La2Ni6Zn11 [R-3m, no. 166] was studied in r2SCAN, where its E_f equals -0.23 eV/atom. BeSiY [P6_3/mmc, no. 194] was studied in r2SCAN, where its E_f equals -0.71 eV/atom. Within r2SCAN+U, Ni6O8Si [Fm-3m, no. 225] is found to have a net magnetic moment μ of 0.00 Bohr magnetons per atom. Within r2SCAN+rVV10, Ca3Mn2N4Zn [P3m1, no. 156] is found to have a largest local moment of 3.49 μB, a magnetic polarization J of 0.01 T, a magnitude of the spin polarization at the Fermi level of 58 % and a FM stabilisation energy against the most favourable competing order of -553 meV per magnetic atom.